* Nb2Fe3Ru (P63/mmc): r2SCAN enthalpy of formation -0.1 eV per atom
* Fe2Zn5Cd2S10 (Pma2): r2SCAN+rVV10 enthalpy of formation -0.8 eV per atom
* Cu2Be2GeO5 (Cmc21): r2SCAN enthalpy of formation -1.7 eV per atom
* CoInF7 (P4/nmm): r2SCAN+U+rVV10 enthalpy of formation -2.1 eV per atom
* FeLi2F4 (C2): r2SCAN+U enthalpy of formation -2.8 eV per atom
* Sn3Mn5Zr2 (Pmn21): r2SCAN enthalpy of formation -0.2 eV per atom
* Al2FeTa (Pmm2): r2SCAN enthalpy of formation -0.3 eV per atom
* Fe2CoCa2N3 (C2/m): r2SCAN enthalpy of formation -0.6 eV per atom
* ZrPdO3 (P4/mmm): r2SCAN enthalpy of formation -2.2 eV per atom
* Zn3TeSe2 (I-4m2): r2SCAN+rVV10 enthalpy of formation -0.7 eV per atom
* Sn2ZrO6 (P-31m): r2SCAN enthalpy of formation -2.4 eV per atom
* ZnY2GeO6 (P21/c): r2SCAN enthalpy of formation -2.8 eV per atom
* V2Nb3Ge (Cmmm): r2SCAN enthalpy of formation -0.1 eV per atom
* Cu15K13Te14 (P3): HSE06+D3 enthalpy of formation -0.6 eV per atom
* Bi2Se3 (P21/m): r2SCAN+rVV10 enthalpy of formation -0.4 eV per atom; vs expt.: Bi2Se3 (R-3m): formation enthalpy = -140.2 kJ/mol, or -0.2906 eV/atom (298 K)
* TcMn2Os (Pmm2), no spin: r2SCAN enthalpy of formation 0.2 eV per atom
* Ge3N4 (germanium nitride) (R-3m): r2SCAN enthalpy of formation -0.1 eV per atom; vs expt.: Ge3N4 (phase not stated): formation enthalpy = -65.3 kJ/mol, or -0.0967 eV/atom (298 K)
* Ti4VN4 (I4/m), no spin: r2SCAN enthalpy of formation -1.7 eV per atom
* AlHfVO6 (P2/c): r2SCAN enthalpy of formation -3.1 eV per atom
* TiPt2SiS6 (P63/mmc): r2SCAN+rVV10 enthalpy of formation -0.6 eV per atom
* Ga2MoAs4 (P-6m2): r2SCAN enthalpy of formation -0.2 eV per atom
* VRhS4 (Pc): r2SCAN+rVV10 enthalpy of formation -0.8 eV per atom
* InSiPS2 (C2221): r2SCAN+rVV10 enthalpy of formation -0.5 eV per atom
* Cs4AuInSn3 (P1): HSEsol enthalpy of formation -0.3 eV per atom